| Compound | Symmetry | Case | Functional | Result |
|---|---|---|---|---|
| BaZrTe3 | Pnma, #62 | - | r2SCAN+rVV10 | volume 34.5 Å³/atom |
| silver aluminum selenide (AgAlSe2) | Pna21, #33 | temperature: 300 | r2SCAN+rVV10 | lattice thermal conductivity along c at 300 K by the Boltzmann equation in r2SCAN 0.62 W/(m K) |